Computed values

1. SnYLi (P$\bar{6}$2m, No. 189): r²SCAN theoretical density 4.99 g/cm^3, formation energy with respect to competing phases 10 meV atom⁻¹, atomisation energy per atom 3.74 eV/atom, D(E$_F$) 0.09 per eV per atom
2. Sn$_2$Hf$_5$ (Ibam, No. 72): r2SCAN+rVV10 theoretical density 12.27 g/cm^3, formation energy with respect to competing phases 87 meV atom⁻¹, atomisation energy per atom 6.04 eV/atom, D(E$_F$) 0.76 per eV per atom
3. GeSb$_2$Se$_4$ (R3m, No. 160): r2SCAN+rVV10 theoretical density 5.78 g/cm^3, formation energy with respect to competing phases 45 meV atom⁻¹, atomisation energy per atom 3.15 eV/atom
4. CdAsP (I2$_1$2$_1$2$_1$, No. 24): r²SCAN theoretical density 5.07 g/cm^3, formation energy with respect to competing phases 30 meV atom⁻¹, atomisation energy per atom 2.59 eV/atom
5. InNi$_6$Ta (P6$_3$/mmc, No. 194): r2SCAN+rVV10 theoretical density 11.15 g/cm^3, formation energy with respect to competing phases 36 meV atom⁻¹, atomisation energy per atom 5.24 eV/atom, D(E$_F$) 0.16 per eV per atom
6. Zr$_3$Ba$_2$S$_8$ (C2/m, No. 12): r²SCAN theoretical density 3.70 g/cm^3, formation energy with respect to competing phases 32 meV atom⁻¹, atomisation energy per atom 5.47 eV/atom
7. ordered CdSe$_{0.8}$S$_{0.2}$ (I$\bar{4}$, No. 82): r2SCAN+rVV10 theoretical density 5.46 g/cm^3, formation energy with respect to competing phases 2 meV atom⁻¹, atomisation energy per atom 2.79 eV/atom
8. SbAsTe3 (P21/m): r2SCAN+rVV10 theoretical density 6.18 g/cm^3, formation energy with respect to competing phases 14 meV atom⁻¹, atomisation energy per atom 2.73 eV/atom
9. ScNi4As2 (P42/mnm): r²SCAN theoretical density 7.76 g/cm^3, formation energy with respect to competing phases -20 meV atom⁻¹, atomisation energy per atom 4.65 eV/atom, D(E$_F$) 0.62 per eV per atom
10. AlCrHf (Amm2, No. 38): r²SCAN theoretical density 8.41 g/cm^3, formation energy with respect to competing phases 65 meV atom⁻¹, atomisation energy per atom 4.73 eV/atom, D(E$_F$) 0.66 per eV per atom
11. Cu$_2$Ge$_2$Ho (I4/mmm): r2SCAN+rVV10 theoretical density 8.93 g/cm^3, formation energy with respect to competing phases -36 meV atom⁻¹, D(E$_F$) 0.21 per eV per atom
12. ZnN$_2$H$_4$Te (P2$_1$, No. 4): r2SCAN+D4 theoretical density 3.63 g/cm^3, formation energy with respect to competing phases 135 meV atom⁻¹
13. trirutile-type magnesium bismuthate: r²SCAN theoretical density 7.81 g/cm^3, formation energy with respect to competing phases 14 meV atom⁻¹, atomisation energy per atom 3.98 eV/atom
14. SnZnCs$_2$Te$_4$ (I$\bar{4}$2m, No. 121): r2SCAN+rVV10 theoretical density 5.31 g/cm^3, formation energy with respect to competing phases -6 meV atom⁻¹, atomisation energy per atom 2.89 eV/atom
15. BiGdTe$_3$ (R3m, No. 160): r2SCAN+rVV10 theoretical density 7.13 g/cm^3, formation energy with respect to competing phases 30 meV atom⁻¹, atomisation energy per atom 3.80 eV/atom
16. Sn$_2$Au$_2$Cs (I4/mmm, No. 139): r²SCAN theoretical density 8.03 g/cm^3, formation energy with respect to competing phases 79 meV atom⁻¹, atomisation energy per atom 3.03 eV/atom, D(E$_F$) 0.41 per eV per atom